First-principles data

| Crystal | Symmetry | Method | Remark | Effective mass of electrons [m_0] |
|---|---|---|---|---|
| BaCl3Rb | P4/mbm | rSCAN | - | 0.46 |
| Al7P6Sb | Cm | MS2 | doubtful | 0.33 |